At the AM05 level, Ba$_2$Pt$_3$(110) surface in Cmce, orthorhombic (film thickness 4.9 Å) shows a CBM depth below vacuum of 2.1 eV.
At the LDA level, a substitutional Pd impurity at the Ta site in tantalum pentoxide in Cmmm, orthorhombic (with 25% palladium) (remark: doubtful: the moment doesn't fit the electron count, so bands are partly filled on this k-mesh) shows a net spin magnetic moment per cell of 0.680 Bohr magnetons and a max. atomic spin moment m$_s$ of 0.137 Bohr magnetons.
At the PBEsol level, the (001) surface of NdP in Fm-3m (11.5 Å film) shows a net magnetization of 1.5 μB per atom.
At the HSEsol+SOC level, Au$_2$MgScSi$_2$(11-20) surface in P-6m2, hexagonal (film thickness 6.3 Å) shows a calculated band gap E$_g$ of 0.0 eV.
At the PBEsol level, GaMgPr in P-62m, hexagonal shows a DOS within ~0.2 eV of E$_F$ of 2.815 states/eV per atom, a spin polarisation near the Fermi level of 80.67 % and a max. atomic spin moment m$_s$ of 2.087 Bohr magnetons.
At the mTASK level, a substitutional Pb impurity at the Co site in AuCoO$_2$ in P6$_3$/mmc, hexagonal (with 12.5% lead) shows a calculated largest eigenvalue gap in the neighborhood of the Fermi level of 0.744 eV and a calculated electronic gap between occupied and empty levels of 0.000 eV.
According to vdW-DF-cx, Al$_2$Pd$_2$Zn$_3$(001) surface in C2/m, monoclinic (film thickness 12.6 Å) has a specific surface energy of 2.0 J/m2.
According to PET-OMat-S (machine-learned potential), AuTi$_4$Zn(110) surface in P4/mmm, tetragonal (film thickness 4.2 Å) has a specific surface energy of 1.6 J/m2.
At the PBEsol level, Al$_4$GaPSb$_4$(100) surface in Imm2, orthorhombic (film thickness 8.5 Å) shows a CBM depth below vacuum of 4.2 eV.
According to PBEsol, the (11-20) surface of Zn5SSe3Te in R3m (6.0 Å film) has a calculated direct band gap of 1.954 eV.
At the BEEF-vdW level, A15 niobium-tin in Pm-3n, cubic shows a DOS within ~0.4 eV of E$_F$ of 1.192 states/eV per atom.
At the PBEsol level, a neutral Pd vacancy in Sr2PtPd3 in R-3m (24-atom cell) shows a DOS within ~0.4 eV of E$_F$ of 0.465 states/eV per atom.
At the HSE06 level, CGaNbTi in P-6m2, hexagonal shows a DOS within ~0.4 eV of E$_F$ of 0.244 states/eV per atom.
According to HSE06+D3(BJ), a substitutional As impurity at the Se site in Ga$_3$InSeTe$_3$ in P3m1, trigonal (1 in every 4 substituted) (remark: doubtful: it includes the strain energy of another functional's geometry) has a substitutional energy of 1.7 eV.
At the SCAN+rVV10 level, a neutral Al vacancy defect in Al$_2$Au$_2$Y in I4/mmm, tetragonal (25 atoms per supercell) shows a DOS within ~0.4 eV of E$_F$ of 0.473 states/eV per atom.
At the HSE06 level, the (10-10) surface of Sr6RhGa2 in P-62m (15.3 Å film) (remark: doubtful: it includes the strain energy of another functional's geometry) shows a specific surface energy of 0.5 J/m2.
At the HSE03 level, the (10-10) surface of Mg3La3AuIn2 in P-62m (13.3 Å film) shows a WF of 2.9 eV.
At the HSE06 level, Ba$_2$CuO$_3$(100) surface in Immm, orthorhombic (film thickness 5.6 Å) (remark: doubtful: it includes the strain energy of another functional's geometry) shows a specific surface energy of 1.3 J/m2.
At the HSE06 level, the (110) surface of Mg5La2Y in I4/mmm (5.2 Å film) shows a calculated band gap E$_g$ of 0.0 eV.
At the optB88-vdW level, Ru7IrSi8 in Fmmm (remark: doubtful) shows a DOS within ~0.4 eV of E$_F$ of 0.355 states/eV per atom.
According to PBEsol, Ge$_4$Ni$_3$Pd$_4$Ti(001) surface in P-42m, tetragonal (film thickness 12.8 Å) has a specific surface energy of 1.0 J/m2.
According to HSE06, a neutral Al vacancy defect (2-fold site) in Al$_3$Co in P4$_2$/mnm, tetragonal (supercell of 32 atoms, under aluminum-rich conditions) (remark: doubtful: it includes the strain energy of another functional's geometry) has an E$_f$ of 1.4 eV.
At the PET-OMAD-S (machine-learned potential) level, La2PtSe in R-3m shows a lowest zone-center optical phonon frequency (negative if imaginary) of 62.11 cm-1.
According to r2SCAN, a substitutional Na impurity at the Zr site in Ir$_5$PZr in P4/mmm, tetragonal (1 in every 4 substituted) has a substitutional energy of 5.9 eV.
According to HSE06, Bi$_2$IInS$_4$ in C2/m, monoclinic has a volume of 28 Å³ per atom.
At the HSE06 level, MoNTa(110) surface in P4/nmm, tetragonal (film thickness 8.7 Å) (remark: doubtful: it includes the strain energy of another functional's geometry) shows a specific surface energy of 2.6 J/m2.
At the PBEsol level, Al$_2$CuPd(110) surface in Fm-3m, cubic (film thickness 10.6 Å) (remark: doubtful) shows a DOS within ~0.2 eV of E$_F$ of 0.299 states/eV per atom.
According to HSE06, a neutral Al vacancy defect (next to 6 Ni) in Al$_2$CuHf$_2$Ni$_3$ in P3m1, trigonal (supercell size: 32 atoms, reference: pure elements) (remark: doubtful: it includes the strain energy of another functional's geometry) has an E$_f$ of 3.6 eV.
At the HSE06 level, a (100) film of Pt$_2$RhZn (thickness ≈ 8 Å, indexed as {110} in the underlying tetragonal cell, Ir substituted for the outermost Pt) shows a WF of 5.2 eV.
At the LDA level, CaO$_5$Sr$_4$(001) surface in I4/m, tetragonal (film thickness 7.6 Å) shows a CBM depth below vacuum of 1.5 eV.
At the r2SCAN level, barium hexafluoroplumbate(11-20) surface in R-3, rhombohedral (film thickness 3.7 Å) shows a ⟨d$_{NN}$⟩ of 2.150 Å, a film thickness measured between the outermost atomic centers of 2.876 Å and a separation of the closest pair of atoms of 2.069 Å.
According to HSEsol, a sheet of Mo$_2$Se$_5$TeV has a calculated largest eigenvalue gap in the neighborhood of the Fermi level of 0.640 eV, a calculated electronic gap between occupied and empty levels of 0.640 eV and a max. atomic spin moment m$_s$ of 1.224 Bohr magnetons.